Calculated properties

monoclinic HfO₂, Hf vacancy, net spin moment: 1 μB for charge -1, 0 μB for charge -2, metastable defect configuration for charge -2 / HSE06 (remark: one charge is never the lowest (negative U); the host also self-traps holes; such energies were too low in their lab check) / vertical emission energy for recombination of a valence band hole with the defect in charge state -2 0.70 eV / vertical excitation energy from the VBM to the defect level, initial charge state -1 4.36 eV